Calculations on wurtzite Al$_{0.75}$Sc$_{0.25}$N alloyed with Hf at 4.17% of the metal sites and C at 4.17% of the non-metal sites (stress-free, one quasi-random Al34Sc12Hf2C2N46 cell, uniform polarization reversal through the layered hexagonal structure) with r2SCAN+rVV10 yield an average relative displacement of anions and cations on polarization reversal of 1.034 Å and an effective charge per anion over the polarization reversal path of -3.04 e.

With HSE, we obtain for an N vacancy near the interface of SiO2 on Si3N4 (model 2) (1.2 Å into the amorphous Si3N4 from interface 2, at a site bonded to 3 Si) (remark: one site in one model; the defect moves or rebonds away from this site; this method missed its lab check; includes rebonding) a configuration coordinate displacement ΔQ for the +1/-1 transition of 13.9 amu^½ Å.

Calculations on the gas-phase dissociation NbCl4(NEtMe)⁺ → NbCl4 + NEtMe⁺ (rearranged) with ωB97M-V//ωB97X-D3(BJ) (remark: not checked against measurements; the ion is at best metastable) yield a fragmentation energy at 0 K of -0.86 eV.

With DLPNO-CCSD(T)/CBS//B3LYP-D4 plus ωB97M-V/SMD solvation, we obtain for the aqueous cleavage of the Si-C bond of SiF3-CH=CH2 (a cluster model of a low-k film, as made or after a plasma) by acid hydrolysis with H3O⁺ (3 further explicit waters, etchant at 1 mol/L, associative path) (remark: this method missed its lab check; no saddle was found, so a constrained structure stands in for it; in ωB97M-V/SMD it lies below a neighboring minimum, so is no barrier from that side; probably too high, as the hydronium must stay beside the bond) a G(TS1) − G(separated reactants) for Si–O formation at 25 °C of 56.2 kJ/mol.

Calculations on H$_2$O$_2$ + Si(OH)$_3$(OAs(OH)$_2$) → Si(OH)$_3$(OOH) + As(OH)$_3$ (in water) (undissociated molecules at 1 mol/L in pure water, no explicit solvent) with ωB97M-V/C-PCM//B3LYP-D4 (remark: checked against only a few measurements) yield a change in Gibbs energy on reaction at 25 °C of 16.2 kJ/mol.

With r²SCAN, we obtain for interstitial H in amorphous In-Y oxide (In:Y = 5:1) (charge -1, with H bonded to In at 1.88 Å, In at 1.89 Å, and 2.50 Å from the nearest O) (remark: a learned potential made the glass; this method's wavenumbers just missed their lab check) a harmonic ν$_{max}$ of H of 1486 cm⁻¹ and a H Bader charge of -0.45 e.

With HSE, we obtain for an In atom (bonded to 4 O at 1.99 to 2.42 Å and 1 N at 2.17 Å; bonded to the added N; 0.5 Å into the amorphous SiO2 from the interface) at an O vacancy with added N (charge -1; at the interface) in a stack of a-SiO$_2$/a-InGaZnO$_4$ stack (remark: one small model of the interface; includes a wider rearrangement of the stack) a q_In (IAO, ground state) of 1.26 e.

Calculations on the reaction O-SiHMe(OEt)* + H2O → O-SiHMe(OH)* + EtOH (co-reactant's ligand exchange; following O-H* + SiHMe(OEt)2 → O-SiHMe(OEt)* + EtOH; the grafted Si is bonded to one O of the surface) on α-cristobalite SiO2(101) with 4.9 single silanols per nm² (1.63 nm² cell) with r2SCAN+rVV10 yield a saddle-point distance R(Si···O) of the bond formed in the reaction of 1.83 Å, a H-O distance at the transition state (a bond that the reaction forms, shorter of two) of 1.28 Å, a H-O distance at the transition state (a bond that the reaction forms, longer of two) of 1.41 Å, a transition-state O-H bond length, shorter of the two bonds broken of 1.06 Å, a transition-state O-H bond length, longer of the two bonds broken of 1.15 Å and a TS bond length of the scissile Si-O bond of 1.91 Å.

With r2SCAN ΔSCF on r2SCAN+rVV10 geometries, we obtain for a Ru atom (bonded to 9 C, and to Ge of the surface) of intact adsorbed RuCp2 on clean Ge(100)-p(2×2) with buckled dimers (coverage 0.78 per nm²) (remark: not checked against measurements; partly dissociated, with a bond stretched by over 18%; less sure for a transition metal in a compound) a core-level Ru 3d5/2 binding-energy shift (relative to Ru bonded to 10 C in gaseous RuCp2) of -0.34 eV, an initial-state part of the Ru 3d5/2 shift (relative to Ru bonded to 10 C in gaseous RuCp2) of 1.67 eV and a final-state (screening) part of the Ru 3d5/2 shift (relative to Ru bonded to 10 C in gaseous RuCp2) of -2.01 eV.

With DFT-LDA, we obtain for (Mg, Hf) co-doped layered hexagonal GaN with 16.7% Mg and 16.7% Hf on the cation sites, layers held flat (clamped to the wurtzite phase's (0001) plane at -2% biaxial strain, one quasi-random Ga32Mg8Hf8N48 cell) (remark: not checked against measurements) an energy difference from the wurtzite film, E − E$_{film}$(wurtzite) of 459.7 meV per formula unit.

Calculations on a Zn atom (bonded to 4 O; 3.69 Å from the defect) at an O vacancy with one H 2.9 Å away (charge -1; as H on metal; the missing O was bonded to 1 Ga and 3 Zn; the metals nearest to the vacant site are Zn at 1.7 Å, Ga at 1.7 Å, Zn at 1.7 Å, Zn at 2.6 Å and Zn at 2.9 Å) in amorphous mixed oxide of indium, gallium and zinc in the atomic proportions 1:3:6 with r²SCAN (remark: such values missed their lab check; a learned potential made the glass; metals trap two of the electrons, and in HSE06 such forms are almost never as stable as charge +1) yield a nuclear quadrupole coupling constant C_Q of ⁶⁷Zn of -20.3 MHz and an EFG tensor asymmetry of 0.85.

With GGA-PBEsol, we obtain for Ti-substituted Pca2₁ Hf$_{0.75}$Zr$_{0.25}$O$_2$, 6.25% of cation sites (stress-free, one quasi-random Hf23Zr7Ti2O64 cell, single domain, axis 1 the long one and 3 along the polarization as counted from fluorite) (remark: not checked against measurements) an elastic stiffness coefficient c11 (Voigt notation) of 355 GPa, an elastic stiffness coefficient c22 (Voigt notation) of 385 GPa, an elastic stiffness coefficient c33 (Voigt notation) of 376 GPa, an elastic stiffness coefficient c23 (Voigt notation) of 123 GPa, an elastic stiffness coefficient c13 (Voigt notation) of 101 GPa and an elastic stiffness coefficient c12 (Voigt notation) of 135 GPa.

Calculations on an ordered monolayer of the thiol C6HF5S (R-SH → RS* + H*, R = pentafluorophenyl, H* on a surface anion) on bare anatase TiO2(101) (3.45 molecules per nm², 2 per cell) with BEEF-vdW on rev-vdW-DF2 geometries (remark: this kind of calculation missed its lab check; such changes were mostly too negative) yield a work function shift relative to the uncoated surface, from the vacuum potential step in the absence of band bending of 0.91 eV.

Calculations on a surface Ga atom (bonded to 3 N, and to N of the adsorbate; level with the adsorbate-free surface's top heavy atom; Ga-N 1.86 to 2.00 Å, Ga-adsorbate N 2.15 Å) beside the adsorbed product of the step NH3 → NH2* + H* (NH3 dissociates at a bond to H) on bare GaN(10-10) (coverage 1.01 per nm²) with r2SCAN ΔSCF on r2SCAN+rVV10 geometries (remark: its lab check passed, but had no case like this; the product may have lower forms) yield a Ga 2p3/2 binding energy shift relative to the substrate peak of 0.32 eV, a Ga 2p3/2 initial-state shift vs. the substrate line of 0.14 eV and a final-state (screening) contribution to the Ga 2p3/2 binding energy shift from the substrate line of 0.18 eV.

Calculations on the reaction AlH(CH3)2* → AlH(CH3)* + CH3* on Al-terminated Al3Ta(110) precovered with 3.6 N(CH3)2 per nm² (1.4 nm² cell) with rev-vdW-DF2 (remark: this method missed its lab check on clean surfaces' barriers; the layer rearranges into a higher form than its reference, and a lower one may exist; any barrier to entering the layer is left out; only an estimate, as no saddle converged) yield an E$_{TS}$ relative to the gas-phase reactant of -0.83 eV.

With G0W0@ωB97X-D3(BJ)//ωB97X-D3(BJ), we obtain for gaseous MoCp(allyl)(CO)2 (name: (allyl)dicarbonyl(cyclopentadienyl)molybdenum) (remark: not checked against measurements) an ionisation energy of occupied level 13, counted from the highest, degenerate levels grouped of 15.0 eV, an ionisation energy of occupied level 14, counted from the highest, degenerate levels grouped of 15.0 eV, an ionisation energy of occupied level 15, counted from the highest, degenerate levels grouped of 16.2 eV, an ionisation energy of occupied level 16, counted from the highest, degenerate levels grouped of 17.6 eV, an ionisation energy of occupied level 17, counted from the highest, degenerate levels grouped of 17.9 eV and an ionisation energy of occupied level 18, counted from the highest, degenerate levels grouped of 18.5 eV.